DFT results

1. Ir₂La₆C in P2₁/c: r2SCAN La 5d projected DOS at the Fermi level (states/eV per La atom) 0.96, La 4f projected DOS at the Fermi level (states/eV per La atom) 0.087, Ir 5d projected DOS at the Fermi level (states/eV per Ir atom) 0.30, C 2p projected DOS at the Fermi level (states/eV per C atom) 0.26
2. Al₁₀Mn in Fd-3m: r2SCAN formation energy -0.03 eV atom⁻¹
3. Ca2Rh2Tl3 in C2/m: r2SCAN unscreened Drude plasma frequency ħω_p 3.47 eV, minimum unscreened plasma energy over polarizations 2.67 eV, lowest-energy plasmon 10.71 eV, plasmonic quality factor −ε1/ε2 at 633 nm 0.12, solar absorptance αs (opaque) 42 %, visible light transmittance of a 10 nm film 28 %
4. Zn₂Pd₃Sc₄ in C2/m: r2SCAN unscreened Drude plasma frequency ħω_p 3.57 eV, minimum unscreened plasma energy over polarizations 3.29 eV, lowest-energy plasmon 12.14 eV, plasmonic quality factor −ε1/ε2 at 633 nm 0.06, solar absorptance αs (opaque) 44 %, visible light transmittance of a 10 nm film 37 %
5. Sn₄Ca₃SrO₁₂ in Pm: r2SCAN shifted to the HSE06 gap optical absorption edge at 1 μm⁻¹ (direct transitions only) 4.30 eV, calculated blueshift of the absorption onset from the bandgap 0.32 eV, optical absorption edge at 10 μm⁻¹ (direct transitions only) 4.77 eV, α_direct at λ = 589 nm 0.00 per μm, ideal solar cell efficiency η (thickness L = 0.5 μm, direct absorption) 0.0 %
6. GaInAg₂Te₄ in I-42m: r2SCAN+rVV10 shear modulus G 14.8 GPa, E 40.2 GPa, Poisson's ratio σ 0.36, mass density 5.96 g/cm³, bulk modulus (K) 47.2 GPa, Ranganathan–Ostoja-Starzewski anisotropy index 0.86
7. C₁₅H₁₂Cl₂N₂O₃ in Cc: r2SCAN+rVV10 distance to the convex hull 321 meV per atom, atomization energy per atom 5.01 eV atom⁻¹, mass density 1.62 g/cm³
8. Cu₁₀HfY in Pmmm: r2SCAN formation energy -0.11 eV atom⁻¹